Sn6Si3Ge (R3m, No. 160) (at a pressure of 3 GPa) was studied in DFT-r2SCAN, where its a-axis lattice constant equals 4.277 Å, its unit-cell parameter c equals 52.47 Å, its calculated density equals 5.209 g/cm³, its average nearest-neighbour interatomic distance equals 2.553 Å, its shortest Si nearest-neighbour distance equals 2.373 Å and its distance from silicon to the furthest atom in its first coordination sphere equals 2.600 Å.

HfPtS2Se2 (C2/m, No. 12) was studied in HISS, where its theoretical band gap equals 1.01 eV.